The W-W pair (W on Cu's site) in copper (Fm$\bar{3}$m) (cell with 108 lattice sites, actual separation 3.64 Å, nominal site separation 3.57 Å, 4 mutual host neighbours) was studied in PBEsol on rescaled r2SCAN geometries (remark: the same calculation in r2SCAN missed its lab check on indium's pairs in Cu and Ag; the interaction reaches far, so further shells and periodic images may matter), where its binding energy (positive for attraction) equals 0.113 eV. Within r²SCAN, the Cu-O pair (Cu on Ru's site and interstitial O) in ruthenium (P6$_{3}$/mmc) (separated by 2.83 Å, 3 host atoms adjacent to both, 4 Ru around O, 96-site supercell) (remark: not checked against measurements; the interaction reaches far, so further shells and periodic images may matter; may not be converged with the k-mesh) is found to have a binding energy (positive for attraction) of 0.020 eV. Within r²SCAN, the C-F pair (interstitial C and F off-centre on a vacant Mo site) in molybdenum (Im$\bar{3}$m) (supercell of 108 sites, d(C–F) = 3.02 Å, 2 host neighbors in common, CN(C–Mo) = 6, CN(F–Mo) = 5) (remark: not checked against measurements; may include binding to the vacancy beside F; the interaction reaches far, so further shells and periodic images may matter) is found to have a binding energy (positive for attraction) of 0.232 eV.